Calculated properties

crystal; space group; method; magnetization M [μB per atom]
rhombohedral LuBiO4; R-3m; PBE; 0.00
La3Al; I-4; r²SCAN; 0.09
AgCoP2Se6; P-31c; r²SCAN+rVV10; 0.00
MgF2; P63/mmc; PBE; 0.00
AgPaF6; R-3m; r²SCAN; 0.00
GdOI; Pmmn; PBE; 0.00
monoclinic MnCrO2(OH)2; Cc; r²SCAN+U; 0.12
tetragonal V2Os5AlB2; P4/mbm; PBE; 0.00